PBE gives AsInPt₅ (P4/mmm, tetragonal) a density of states within about 0.4 eV of the Fermi level of 0.253 states/eV per atom.

PBEsol gives the (010) surface plane of AsGaIn₂N₂ (Imm2, orthorhombic) (5.6 Å film) a work function of 4.4 eV.

PBE0 predicts that the point defect Al_Ge (site 5 of 5) in Ge₅Si₇ (P3m1, trigonal) (5% Al) has a computed widest gap near the Fermi level of 0.557 eV and a computed gap between filled and empty levels of 0.000 eV.

optB88-vdW predicts that the (100) surface plane of BiInNi₂ (Pmn2₁, orthorhombic) (6.0 Å film) has a density of states within about 0.2 eV of the Fermi level of 0.765 states/eV per atom.

PBE gives the (100) surface plane of stannite copper cadmium germanium selenide (5.7 Å film) an electron affinity of 4.3 eV.

PBEsol gives the point defect Ge_In (site 1 of 3) in InN₂Sc (P3m1, trigonal) (1 in 9) (remark: doubtful) a net spin moment of the cell of 0.155 μB and a largest spin moment on one atom of 0.015 μB.

PBE predicts that the (100) surface plane of N₅Nb₂Ta₂Ti (C2/m, monoclinic) (6.9 Å film) has a computed band gap of 0.0 eV.

LDA predicts that the (010) surface of Mg2CdZn2Te5 (Imm2) (8.9 Å film) (remark: doubtful: it includes the strain energy of another functional's geometry) has a surface energy of 0.4 J/m².

PBEsol gives the (110) surface plane of Heusler AlRu₂Ti (4.3 Å film) a work function of 4.7 eV.

MACE-MPA-0 (machine-learned potential) predicts that the (110) surface plane of CuNiZn₂ (P4/mmm, tetragonal) (7.7 Å film) has a surface energy of 1.3 J/m².

PBE predicts that the (010) surface plane of Ge₂ScSi₂V (Amm2, orthorhombic) (7.3 Å film) (remark: doubtful: it includes the strain energy of another functional's geometry) has a surface energy of 1.4 J/m².

LDA gives the point defect Ta_Ti in HfSi₈Ti₂Zr (Cm, monoclinic) (1 in 4) (remark: doubtful: it includes the strain energy of another functional's geometry) a substitution energy of 0.9 eV.